Calculated properties

When monoclinic CdSe2O5 (#15) is calculated with r2SCAN, the G is 16 GPa and the Young modulus is 41 GPa. We ran r2SCAN on cubic RuAuBe2 intermetallic (#225) and found that its G is 113 GPa and its Young modulus is 288 GPa. We ran r2SCAN on rhombohedral Sc3SbO6 (#148) and found that its G is 63 GPa and its Young modulus is 168 GPa. We ran r2SCAN+U on Sr7Cu16NbO24 (P1) and found that its G is 28 GPa and its Young modulus is 75 GPa. We ran r2SCAN on monoclinic InSbSe (#6) and found that its G is 9 GPa and its Young modulus is 22 GPa. When rhombohedral Ac6NpO12 (actinium neptunium oxide) (#148) is calculated with r2SCAN, the G is 48 GPa and the Young modulus is 126 GPa. We ran PBEsol on rhombohedral Sc2AsS (#166) and found that its G is 65 GPa and its Young modulus is 159 GPa. We ran r2SCAN+rVV10 on mitrofanovite Pt3Te4 (#166) and found that its G is 35 GPa and its Young modulus is 89 GPa. When CdP2 (Pna21) is calculated with r2SCAN, the G is 30 GPa and the Young modulus is 78 GPa. When triclinic Ag6Mo10O33 (silver molybdenum oxide) (#2) is calculated with r2SCAN, the G is 17 GPa and the Young modulus is 47 GPa. We ran r2SCAN on tetragonal ordered Zr0.5Ti0.5Zn (#123) and found that its G is 58 GPa and its Young modulus is 149 GPa. We ran r2SCAN on hexagonal GaHf4N3 (gallium hafnium nitride) (#194) and found that its G is 132 GPa and its Young modulus is 327 GPa. When BiScO4 (I41md) is calculated with r2SCAN+rVV10, the G is 75 GPa and the Young modulus is 196 GPa. When Y2AlH2 (Cmcm) is calculated with r2SCAN, the G is 36 GPa and the Young modulus is 90 GPa. When cubic KYRuH6 (potassium yttrium ruthenium hydride) (#216) is calculated with r2SCAN, the G is 33 GPa and the Young modulus is 84 GPa. We ran r2SCAN on Ni7Zn (Fm-3m) and found that its G is 93 GPa and its Young modulus is 243 GPa. When rhombohedral CdGa4Bi4S (cadmium gallium bismuth sulfide) (#160) is calculated with r2SCAN, the G is 23 GPa and the Young modulus is 60 GPa. We ran r2SCAN on BaLaTi2O6 (P4/mmm) and found that its G is 106 GPa and its Young modulus is 268 GPa. When monoclinic thulium(III) carbodiimide is calculated with r2SCAN, the G is 52 GPa and the Young modulus is 136 GPa. We ran r2SCAN on tetragonal ordered Co3Ge0.5Si0.5 (#123) and found that its G is 93 GPa and its Young modulus is 244 GPa. When rhombohedral Rb3(CO3)F (#167) is calculated with r2SCAN, the G is 12 GPa and the Young modulus is 31 GPa. We ran PBEsol on hexagonal molybdenum digermanide (#180) and found that its G is 115 GPa and its Young modulus is 285 GPa. We ran r2SCAN on Cu7Be (P4/mmm) and found that its G is 55 GPa and its Young modulus is 147 GPa. When monoclinic Tl3Ca4O9 (thallium calcium oxide) (#12) is calculated with r2SCAN+rVV10, the G is 42 GPa and the Young modulus is 114 GPa.